Computed values

Formula & System & Method & Remark & Thermodynamic charge-state transition energy (+2/0) from the valence band top of Si$_{0.75}$Ge$_{0.25}$ [eV] \\
\hline
regular Si-Si bond near the SiO$_2$/Si$_{0.75}$Ge$_{0.25}$(001) interface with Si$_{0.75}$Ge$_{0.25}$ strained to Si & 1.5 Å from interface 1 on the Si$_{0.75}$Ge$_{0.25}$ side, at a site with 1 O and 3 Si nearest neighbours & r2SCAN & one site in one model; one charge is only metastable; the same calculation in HSE06 missed its lab check & -1.05 \\